With r2SCAN meta-GGA, we obtain for Cl trapped at a vacancy of W in WSi2 [I4/mmm] (remark: not checked against measurements) a log₁₀ cv for 50% Cl trapping at 100 °C (cv in vacancies per host atom) of -82.6, a log₁₀ cv for 50% Cl trapping at 400 °C (cv in vacancies per host atom) of -46.0 and a log₁₀ cv for 50% Cl trapping at 800 °C (cv in vacancies per host atom) of -29.1.